{"formula": "Ag3TaSSe3", "sg": "R3m", "case": "neutral Ag interstitial, 32-atom cell, from the pure elements", "xc": "LDA", "remark": "doubtful: it includes the strain energy of another functional's geometry", "energy of formation [eV]": 1.4}
{"formula": "Ga2Ni3La2", "sg": "P21/m, no. 11", "case": "neutral Ni on the Ga site, 28-atom supercell, elemental reference states", "xc": "HSE06", "remark": "doubtful: it includes the strain energy of another functional's geometry", "energy of formation [eV]": 1.1}
{"formula": "Pd3NiRh8Ti4", "sg": "I4/mmm, no. 139", "xc": "PET-OMat-S (machine-learned potential)", "bulk modulus B [GPa]": 210}
{"formula": "Pb4SnSe5", "sg": "C2/m", "xc": "PBEsol", "remark": "doubtful: the gap is so narrow that the bands may be crossed or inverted", "calculated smallest valence-to-conduction band gap at the same k-point [eV]": 0.107}
{"formula": "Mg3Pb4S7", "sg": "R-3m", "case": "neutral S vacancy (site 4 of 4), 42-atom cell, from the pure elements", "xc": "r²SCAN", "energy of formation [eV]": 3.7}
{"formula": "ilmenite nickel(II) titanate", "sg": "R-3, no. 148", "case": "substitutional Mg on the Ni site, site fraction 1/8", "xc": "DD-r2SCANH", "remark": "not the ground state", "calculated widest gap in the density of states around E_F [eV]": 3.684, "calculated energy gap between occupied and unoccupied states [eV]": 3.684, "total magnetization of the cell [μ_B]": 14, "highest spin moment of any atom [μ_B]": 1.721}
{"formula": "CuAu4Pd3", "sg": "C2/m, no. 12", "case": "(010) surface, 4.0 Å slab", "xc": "r2SCAN+SOC", "workfunction [eV]": 5.3}
{"formula": "In5AgLa6", "case": "thin film exposing the (010) face, ≈8-Å-thick layer, film plane {110} in the underlying cubic frame", "xc": "rMS-RPBEl", "DOS within ~0.2 eV of E_F [states/eV per atom]": 1.130}